Simulation summary

At the r2SCAN level, the (01-12) surface of La2SnO [P3121] shows a VBM depth below vacuum of 2.41 eV.

According to HSEsol, Th2RbP3 [P-3m1] has a net spin moment of 0.00 μB/atom.

According to r²SCAN+rVV10, the (31-1) surface of WCsS3 [C2/m] has an E_surf of 0.21 J/m2.

At the the study of a defect in HSE06 (with r²SCAN+rVV10's lattice and size correction) level, interstitial H in Na4MgGa2SnO8 [P2/m] shows an E_f(H_i⁺, E_F = E_VBM) from HSE06 referenced to H2(g) of -1.58 eV.

At the r²SCAN+D4 level, bismuth oxytelluride (Bi2O2Te) [I4/mmm] shows an E_f of -1.00 eV per atom.

At the r2SCAN level, Cu3Ir2 [P4/nmm] shows a bulk elastic modulus of 222 GPa.

According to r2SCAN, Sn2Pd2Ir2Hf4SbAs [R3m] has a modulus of elasticity in shear of 67 GPa and a modulus of elasticity of 175 GPa.

At the r2SCAN level, WCu3O6 [Pa-3] shows an E_f of -1.36 eV per atom.